Computed values

According to DFT (r2SCAN), Ba5SiO4Cl6 in C2/c has an average atomic basin volume of barium from Bader analysis of 26.0 Å³, an average atomic basin volume of silicon from Bader analysis of 2.9 Å³, an average atomic basin volume of oxygen from Bader analysis of 17.4 Å³ and an average atomic basin volume of chlorine from Bader analysis of 32.7 Å³.
According to r2SCAN+U+rVV10, CoSiF6·6H2O in No. 2 has an average atomic basin volume of cobalt from Bader analysis of 9.2 Å³, an average atomic basin volume of hydrogen from Bader analysis of 1.9 Å³, an average atomic basin volume of silicon from Bader analysis of 2.3 Å³, an average atomic basin volume of oxygen from Bader analysis of 17.3 Å³ and an average atomic basin volume of fluorine from Bader analysis of 14.4 Å³.
At the DFT (r2SCAN) level, Au3Ge2Sb2 in No. 12 shows an average atomic basin volume of gold from Bader analysis of 23.6 Å³, an average atomic basin volume of germanium from Bader analysis of 17.8 Å³ and an average atomic basin volume of antimony from Bader analysis of 26.5 Å³.
According to r2SCAN+U, GaCrGeO6 in P42nm has an average atomic basin volume of gallium from Bader analysis of 6.7 Å³, an average atomic basin volume of chromium from Bader analysis of 6.3 Å³, an average atomic basin volume of germanium from Bader analysis of 6.0 Å³ and an average atomic basin volume of oxygen from Bader analysis of 11.1 Å³.
According to DFT (r2SCAN), V6RhAl in No. 200 has an average atomic basin volume of vanadium from Bader analysis of 12.2 Å³, an average atomic basin volume of rhodium from Bader analysis of 20.5 Å³ and an average atomic basin volume of aluminum from Bader analysis of 14.0 Å³.
At the r2SCAN+rVV10 level, HgGeSe in No. 156 shows an average atomic basin volume of mercury from Bader analysis of 33.3 Å³, an average atomic basin volume of germanium from Bader analysis of 20.4 Å³ and an average atomic basin volume of selenium from Bader analysis of 28.3 Å³.
According to DFT (r2SCAN), Ba2Pt4AgZn3 in No. 115 has an average atomic basin volume of barium from Bader analysis of 23.9 Å³, an average atomic basin volume of platinum from Bader analysis of 24.9 Å³, an average atomic basin volume of silver from Bader analysis of 19.5 Å³ and an average atomic basin volume of zinc from Bader analysis of 14.2 Å³.
According to DFT (r2SCAN), BaRhZn2In in No. 123 has an average atomic basin volume of barium from Bader analysis of 28.6 Å³, an average atomic basin volume of rhodium from Bader analysis of 23.5 Å³, an average atomic basin volume of zinc from Bader analysis of 21.9 Å³ and an average atomic basin volume of indium from Bader analysis of 27.4 Å³.
At the DFT (r2SCAN) level, MgRhF5 in No. 15 shows an average atomic basin volume of magnesium from Bader analysis of 5.1 Å³, an average atomic basin volume of rhodium from Bader analysis of 12.1 Å³ and an average atomic basin volume of fluorine from Bader analysis of 14.5 Å³.
According to DFT (r2SCAN), CrTiSe3 in No. 11 has an average atomic basin volume of chromium from Bader analysis of 10.9 Å³, an average atomic basin volume of titanium from Bader analysis of 10.3 Å³ and an average atomic basin volume of selenium from Bader analysis of 27.7 Å³.
According to r2SCAN+rVV10, CaPb2P2 in No. 194 has an average atomic basin volume of calcium from Bader analysis of 13.8 Å³, an average atomic basin volume of lead from Bader analysis of 37.2 Å³ and an average atomic basin volume of phosphorus from Bader analysis of 29.8 Å³.
According to DFT (r2SCAN), BaV2O5(SeO3) in No. 62 has an average atomic basin volume of barium from Bader analysis of 23.9 Å³, an average atomic basin volume of vanadium from Bader analysis of 7.0 Å³, an average atomic basin volume of selenium from Bader analysis of 15.0 Å³ and an average atomic basin volume of oxygen from Bader analysis of 14.6 Å³.
According to DFT (r2SCAN), Mg6Ir7Al16 in No. 225 has an average atomic basin volume of magnesium from Bader analysis of 7.3 Å³, an average atomic basin volume of iridium from Bader analysis of 42.1 Å³ and an average atomic basin volume of aluminum from Bader analysis of 7.6 Å³.
According to DFT (r2SCAN), BaRh6Ge3Si in P-6m2 has an average atomic basin volume of barium from Bader analysis of 21.4 Å³, an average atomic basin volume of rhodium from Bader analysis of 16.7 Å³, an average atomic basin volume of germanium from Bader analysis of 14.2 Å³ and an average atomic basin volume of silicon from Bader analysis of 9.7 Å³.
According to r2SCAN+rVV10, CaLaY2Sb4 in No. 10 has an average atomic basin volume of calcium from Bader analysis of 15.1 Å³, an average atomic basin volume of lanthanum from Bader analysis of 23.9 Å³, an average atomic basin volume of yttrium from Bader analysis of 17.1 Å³ and an average atomic basin volume of antimony from Bader analysis of 44.8 Å³.
At the DFT (r2SCAN) level, Na3Sc2IrO6 in C2/m shows an average atomic basin volume of sodium from Bader analysis of 7.7 Å³, an average atomic basin volume of scandium from Bader analysis of 8.2 Å³, an average atomic basin volume of iridium from Bader analysis of 14.4 Å³ and an average atomic basin volume of oxygen from Bader analysis of 13.6 Å³.
At the DFT (r2SCAN) level, Sc6CSe2 in P21/c shows an average atomic basin volume of scandium from Bader analysis of 16.7 Å³, an average atomic basin volume of carbon from Bader analysis of 18.6 Å³ and an average atomic basin volume of selenium from Bader analysis of 29.1 Å³.
At the DFT (r2SCAN) level, Pr3Au6Sn5 in No. 59 shows an average atomic basin volume of praseodymium from Bader analysis of 21.6 Å³, an average atomic basin volume of gold from Bader analysis of 24.7 Å³ and an average atomic basin volume of tin from Bader analysis of 22.6 Å³.
According to DFT (r2SCAN), Zr6CuP2 in P-62m has an average atomic basin volume of zirconium from Bader analysis of 17.2 Å³, an average atomic basin volume of copper from Bader analysis of 20.0 Å³ and an average atomic basin volume of phosphorus from Bader analysis of 23.7 Å³.
At the DFT (r2SCAN) level, InTi4S8 in No. 216 shows an average atomic basin volume of indium from Bader analysis of 18.5 Å³, an average atomic basin volume of titanium from Bader analysis of 9.4 Å³ and an average atomic basin volume of sulfur from Bader analysis of 26.0 Å³.
According to DFT (r2SCAN), Ba2Au6GaSi in Fm-3m has an average atomic basin volume of barium from Bader analysis of 26.4 Å³, an average atomic basin volume of gold from Bader analysis of 28.6 Å³, an average atomic basin volume of gallium from Bader analysis of 12.8 Å³ and an average atomic basin volume of silicon from Bader analysis of 10.2 Å³.
At the DFT (r2SCAN) level, Ba2NiPt4Sb3 in No. 115 shows an average atomic basin volume of barium from Bader analysis of 24.7 Å³, an average atomic basin volume of nickel from Bader analysis of 15.1 Å³, an average atomic basin volume of platinum from Bader analysis of 25.0 Å³ and an average atomic basin volume of antimony from Bader analysis of 22.2 Å³.
According to r2SCAN+rVV10, Na3TlPa2Te6 in No. 12 has an average atomic basin volume of sodium from Bader analysis of 10.5 Å³, an average atomic basin volume of thallium from Bader analysis of 30.9 Å³, an average atomic basin volume of protactinium from Bader analysis of 23.8 Å³ and an average atomic basin volume of tellurium from Bader analysis of 48.5 Å³.
According to DFT (r2SCAN), PrPm3Sm2N6 in C2/m has an average atomic basin volume of praseodymium from Bader analysis of 18.0 Å³, an average atomic basin volume of promethium from Bader analysis of 16.9 Å³, an average atomic basin volume of samarium from Bader analysis of 16.5 Å³ and an average atomic basin volume of nitrogen from Bader analysis of 16.3 Å³.